Calculated properties

rev-vdW-DF2//r²SCAN+rVV10 run on SiO2(101) surface (α-cristobalite) bearing 4.9 OH/nm² as single silanols, reaction O-H* + Mn(iPr-amd)2 → O-Mn(iPr-amd)* + HiPr-amd (first ligand exchange; iPr-amd = N,N'-diisopropylacetamidinato), 1.63 nm² supercell (remark: r2SCAN+rVV10 missed its lab check on barriers; a lower path may exist; a second program differs on some of this step's energies) finished: activation barrier (from the adsorbed state) = 0.21 eV, transition-state energy (relative to the separated reactants) = -0.87 eV, reverse barrier (from the adsorbed products) = 0.56 eV, overall barrier (largest rise from any state to a later one, desorption included) = 0.76 eV